Simulation summary

Crystal, Space group, Case, Method, Remark, Result
Ga2Ge2O7, C2/m, -, MGGAC, -, hole effective mass (harmonic mean over directions) 1.856 m_0
CaBeSe2, Cm, -, PET-OMAD-S (machine-learned potential), -, K0 45 GPa
Cu4As, I4/m, "[110] axis strained by +2.4%, remaining dimensions unchanged", PET-OMAD-S (machine-learned potential), -, min. optical phonon freq. at Γ (imag. as negative) 100.7 cm-1
Cs2ScGaTe4, C2, -, r2SCAN, -, effective mass of electrons 0.78 m_0
Sn4TiS4Se6, P3m1, +2.25% biaxial strain in the (0001) plane, r2SCAN+D3(BJ), -, E(ε) − E(0) 10.62 meV atom⁻¹; mean biaxial stress (tension positive) 3.008 GPa
HfZr2Se3Te3, P3m1, P = 4.5 GPa, HSE06+D3(BJ), -, density of states N(E) averaged over approximately EF ± 0.2 eV 0.203 states/eV per atom
Ge2S3Se, P1, -, DSH, -, computed band gap 3.6 eV
Sc2TeSe, P63/mmc, -, HSE06, doubtful: it includes the strain energy of another functional's geometry, formation energy per atom -1.6 eV atom⁻¹